Simulation summary

* ZnSe(100)/Hg2GeSe4(001): r2SCAN+rVV10 work of separation 0.836 J m⁻², smallest cross-interface atomic separation 2.49 Å, interface dipole potential step ΔV 0.650 eV
* Pnma Pt2Ge3(100) on Fm-3m TiC(100): r2SCAN+rVV10 work of separation 2.13 J m⁻², smallest cross-interface atomic separation 2.01 Å, ΔΦ (Pt2Ge3 relative to TiC) 0.0195 eV
* Pm-3n V3Sb(110) on Pnma NiSi(001): r2SCAN+rVV10 work of separation 5.01 J m⁻², smallest cross-interface atomic separation 2.35 Å, ΔΦ (V3Sb relative to NiSi) -0.792 eV
* MoN-terminated MoN(11−20) covered by In(101): r2SCAN+rVV10 work of separation 2.09 J m⁻², W_adh (upper limit 2 × metal surface energy) 1.03 J m⁻², Young's contact angle 0 deg, vertical distance across the interface 2.21 Å